When rocksalt ScSb is calculated with LDA, the DOS within ~0.2 eV of E_F is 0.185 states/eV per atom, the mean carrier speed at the Fermi energy is 6.789 10⁵ m/s, the direction-averaged Drude plasma frequency is 2.998 eV and the orientationally averaged ρλ figure of merit is 37.68 10⁻¹⁶ Ω m².